DFT results

AlH2(Me-amd) adsorbed on Al/Cu-terminated η2-CuAl(001) (axes b < c < a), Me-amd: N,N'-dimethylacetamidinate
functional: r²SCAN+rVV10//rev-vdW-DF2
remark: the same calculation in rev-vdW-DF2 missed its lab check on binding energies
G_ads (harmonic), 10 Pa, 200 °C: -0.89 eV
G_ads (harmonic), 10 Pa, 300 °C: -0.54 eV
G_ads (harmonic), 10 Pa, 400 °C: -0.20 eV